DFT results

Task: estimate the DFT-r2SCAN result for P substituting for Si at the coincidence interface of Si-terminated NiSi2(111) with Ti-terminated TiN(111) (one solute atom per 0.88 nm², matched at 7:12 surface cells, rotated by 10.9°, TiN strained by -2.8% and -2.8%) (remark: not checked against measurements; an idealized interface, with no sites tried inside the TiN).
Answer: E$_{seg}$,min (from a substitutional site in bulk NiSi$_{2}$, negative if bound) -0.92 eV

Q: What does ωB97X-D3(BJ) give for the transition state of the gas-phase reaction MoCp2 + cyclo[NHSiH2NHSiH2] → MoH(cyclo[NSiH2NHSiH2])Cp2 (triplet path; second reactant: a molecular model of a silazane ring of two Si; surface modeled: silicon nitride)?
A: The d(H–N) of the breaking bond is 1.37 Å, the Mayer bond order of the scissile hydrogen–nitrogen bond is 0.30, the Mo-H distance (forming bond) is 1.72 Å, the Mayer bond index for the forming Mo-H bond is 0.59, the Mo-N distance (forming bond) is 2.14 Å and the Mayer bond index for the forming Mo-N bond is 0.40.

Task: estimate the rev-vdW-DF2 result for CO2 adsorbed on Al-terminated NiAl(100).
Answer: ZPE change on adsorption 0 eV, net Bader charge of the adsorbate -1.89 e, adsorption-induced work function shift Δφ for a surface area of 1.0 nm² per adsorbate 0.27 eV and highest-frequency harmonic mode of the adsorbate 1239 cm-1

Task: estimate the ωB97X-D3(BJ) result for the gas-phase reaction MoClF$_{3}$ + HF → MoF$_{4}$ + HCl.
Answer: r(Mo–F) for the bond formed in the first product 1.85 Å, Mayer bond index for the Mo-F bond formed in the first product 0.87, Hirshfeld charge of Mo in the first product 1.01 e, distance between the newly bonded H and Cl atoms in the second product 1.28 Å and Mayer bond order of the new H-Cl bond in the second product 0.99

Q: What does DFT-PBEsol give for an isolated Nb adatom at the B-type step (triangular microfacet) on Pt(111) (remark: the adatom is metastable, as it's lower once it enters or rearranges the surface)?
A: The total-energy difference, adatom at the base of the step minus adatom on the terrace is -1.268 eV.

Task: estimate the PBEsol ΔSCF on r2SCAN+rVV10 geometries result for a C atom (in C2H6N; bonded to 3 H and N; C-N 1.47 Å) of the adsorbed product of the step Hf(NMe2)4 → Hf(NMe2)3* + NMe2* on Ru(0001), with a quarter layer of O in hcp hollows (2×2) (coverage 0.99 per nm²) (remark: not checked against measurements; the product may have lower forms).
Answer: core-level C 1s binding-energy shift (relative to C bonded to 3 H and N in gaseous Hf(NMe2)4, a mean over 8 such atoms, after adding the adsorbate-free surface's work function) -0.38 eV

Q: What does ωB97M-V/SMD//B3LYP-D4 give for the third intermediate in the aqueous cleavage of the Si-N bond of Si(NHSiH3)2(NH2)-NHSiH3 (a cluster model of silicon nitride) by acid hydrolysis with H3O⁺ (3 further explicit waters, etchant at 1 mol/L, associative path; at this point: adduct)?
A: The WBI of the Si–N bond to the leaving group is 0.72 and the leaving N atom charge (IAO) is -1.17 e.

Task: estimate the DFT-HSE06 result for Sn on Hf's site next to Ta on Hf's site in monoclinic HfO2 [P21/c] (charge 0, spin 1/2, about C1 symmetry, nucleus: Hf with 7 O at 2.05 to 2.24 Å, 3.96 Å from the atom with the most spin) (remark: hardly checked against measurements for such a metal; this charge is never the stable one; the isotropic part lacks core polarization).
Answer: ¹⁷⁷Hf isotropic hyperfine parameter a$_{iso}$ 7.14 MHz and dipolar ¹⁷⁷Hf hyperfine coupling constant T (A∥ = a$_{iso}$ + 2T) 0.72 MHz

Task: estimate the DFT-r2SCAN result for the complex formed by a zinc-on-gallium substitution and a silicon-on-gallium substitution in alpha-gallium nitride (charge 0, C1 symmetry, local vibrational mode: the 5th highest of 8, mostly of atoms other than the defect's Si, in a phonon gap) (remark: its lab check passed, but had no case like this).
Answer: ²⁸Si→³⁰Si isotope shift of the harmonic frequency for the defect's Si atom -0.6 cm-1 and harmonic ¹⁴N → ¹⁵N isotope shift for an N atom 1.74 Å from the defect Si atom -9.4 cm-1

Q: What does DFT-r2SCAN give for an erbium-on-aluminum substitution in Al$_{8}$SbAs$_{7}$ [F$\bar{4}$3m, No. 216] (an ordered alloy, on the 16e site with 4 As neighbours at a mean 2.48 Å)?
A: The net atomic charge of Er from Bader analysis, defect charge state 0 is 1.74 e.

Q: What does DFT-r2SCAN give for a Zn atom (bonded to 4 O; 2.78 Å from the defect) at an O vacancy holding two H (charge +2; as one H on metal and a hydroxyl; the missing O was bonded to 2 In and 1 Zn; nearest metals In at 1.8 Å, Zn at 2.5 Å, Zn at 2.7 Å, In at 2.8 Å and Zn at 3.2 Å) in a-InGaZnO (In:Ga:Zn = 2:1:2) (remark: not checked against measurements; a learned potential made the glass; the structure isn't a minimum in HSE06; includes a lasting rearrangement of the glass; without the cell's charged background, about 0.2 eV higher per unit of positive charge; with the core hole its sign may differ)?
A: The initial-state zinc 1s core-electron binding energy minus its mean value in the film without defects is 0.35 eV and the initial-state chemical shift of the Zn 1s XPS binding energy from the same atom's defect-free value is 0.21 eV.

Task: estimate the r2SCAN+rVV10 result for the band of the symmetric Si-C stretch of CH3 bonded to Si (mixed with the symmetric Si-O stretch of O bonded to two Si; one mode per cell) at the reacting site before the step O-SiMe3* + SiH2(NEt2)2 → O-SiH2(NEt2)* + SiMe3(NEt2) (earlier: SiMe3(NMe2) binds at O-H and loses NMe2 as HNMe2) on (101) surface of α-cristobalite SiO$_{2}$ with 4.9 Q³ silanols/nm² (1.6 nm² cell) (remark: less sure, as it couples to atoms that were held).
Answer: contribution of the assigned motion to the band 72 %

Task: estimate the HSE06 on r2SCAN geometries result for an In atom (bonded to 6 O at 2.10 to 2.39 Å) in amorphous ternary oxide containing indium and gallium in a mole ratio of 1 to 2 (defect-free, quenched sample 7) (remark: such values missed their lab check, which had only other elements; a learned potential made the glass).
Answer: ¹¹⁵In quadrupole coupling C_Q (eQV_zz/h) 155 MHz

Q: What does r2SCAN with HSE06 band edges give for a bismuth-on-niobium substitution in B-niobium pentoxide (with the pure elements as reservoirs) (remark: not checked against measurements)?
A: The E$_{form}$ (E$_{F}$ at midgap) is 7.68 eV and the favoured charge state with the Fermi energy at the middle of the band gap is 0.00 e.

Task: estimate the PBE0-D3(BJ)//ωB97X-D3(BJ) result for the gas-phase dissociative ionization e⁻ + SbCl3(SMe2) → SbCl2(SMe2) + Cl⁺ + 2 e⁻ (remark: not checked against measurements).
Answer: 0 K thermochemical limit for the reaction 16.40 eV

Task: estimate the ωB97X-D3(BJ) result for the gas-phase protolysis HfI4 + H2O2 → Hf(OOH)I3 + HI.
Answer: reaction entropy ΔS$_{r}$ (298 K, 1 bar) 5.9 J/(mol K) and zero-point energy correction to the reaction enthalpy -11.3 kJ mol⁻¹